DFT (r2SCAN) run on KScTi2O6 (P4/mmm) (remark: doubtful: it includes the strain energy of another functional's geometry) finished: E_f = -3.10 eV/atom
DFT (PBEsol) run on EuSrTi2O6 (I-42m) finished: E_f = -3.31 eV/atom
DFT (PBE) run on NaS (F-43m) finished: E_f = -0.10 eV/atom [measured: Na2S2 (P-62m): formation enthalpy -94.9 kcal/mol, or -1.03 eV/atom (298 K)]
PBE+D3(BJ) run on Sb2BP2As (Cm) finished: E_f = 0.20 eV/atom
DFT (PBEsol) run on MgMnO2 (R-3m) (remark: not the ground state) finished: E_f = -2.00 eV/atom
TPSS run on Zn2YNbO6 (Cc) (remark: doubtful: it includes the strain energy of another functional's geometry) finished: E_f = -2.35 eV/atom
SCAN run on MnZnO2 (Pmc2_1) (remark: doubtful: it includes the strain energy of another functional's geometry) finished: E_f = -1.74 eV/atom
DFT (r2SCAN) run on Co3Pd (C2/m), ferromagnetically ordered (remark: doubtful: it includes the strain energy of another functional's geometry) finished: E_f = 0.06 eV/atom